Calculated properties

| formula | symmetry | case | functional | remark | result |
|---|---|---|---|---|---|
| Mg3Y2 | P4/mmm | (110) surface, 10.5 Å film | DFT-PBEsol | - | mean density of states in a window of roughly ±0.2 eV centred on EF 1.048 states/eV per atom |
| Co₅Pt₄ | - | film with its surfaces parallel to the (110) planes, approximately 11 Å thick, {100} in cubic notation, with nickel replacing the outermost cobalt | DFT-r2SCAN | - | mean density of states in a window of roughly ±0.2 eV centred on EF 0.972 states/eV per atom; near-EF spin polarization -68.43 %; highest spin magnetic moment among all atomic sites 2.110 μB |
| tetragonal AuAg₄(110) surface | I4/mmm | film thickness 6.1 Å | r²SCAN+SOC | doubtful | mean density of states in a window of roughly ±0.2 eV centred on EF 0.321 states/eV per atom |
| Ti3W | Cmcm | (001) surface, 4.4 Å film | DFT-HSE06 | - | mean density of states in a window of roughly ±0.2 eV centred on EF 1.011 states/eV per atom |
| IrRhCoCu | P3m1 | (11-20) surface, 4.0 Å film | DFT-HSE06 | - | mean density of states in a window of roughly ±0.2 eV centred on EF 0.289 states/eV per atom; near-EF spin polarization -7.98 %; highest spin magnetic moment among all atomic sites 2.393 μB |
| monoclinic LaRuSi₂(010) surface | P2₁/m | film thickness 4.1 Å | r²SCAN+SOC | doubtful | mean density of states in a window of roughly ±0.2 eV centred on EF 0.557 states/eV per atom |
| trigonal Ce₂O₂S | P-3m1 | - | DFT-PBEsol | doubtful | mean density of states in a window of roughly ±0.2 eV centred on EF 2.107 states/eV per atom |
| orthorhombic LaPdIn₂(001) surface | Cmcm | film thickness 14.9 Å | mBEEF | - | mean density of states in a window of roughly ±0.2 eV centred on EF 0.567 states/eV per atom |
| LaIrGeN | - | film with its surfaces parallel to the (100) planes, thickness t ≈ 10 Å (ordered-cell indices), Pd substitution at the outermost Ir sites | DFT-HSE06 | - | mean density of states in a window of roughly ±0.2 eV centred on EF 0.282 states/eV per atom |
| tetragonal Sc₂As | P4/nmm | - | HISS+SOC | - | mean density of states in a window of roughly ±0.2 eV centred on EF 0.596 states/eV per atom |
| hexagonal YZrB₄ | P6/mmm | - | DFT-PBEsol | - | mean density of states in a window of roughly ±0.2 eV centred on EF 0.236 states/eV per atom; G_VRH 202.2 GPa; Young's modulus (Voigt–Reuss–Hill average) 458.1 GPa; C11 489.4 GPa; C12 45.80 GPa; C13 102.6 GPa |
| Nb2GaC | R-3m | (11-20) surface, 7.8 Å film | r²SCAN+D3(BJ)-ATM | - | mean density of states in a window of roughly ±0.2 eV centred on EF 0.620 states/eV per atom |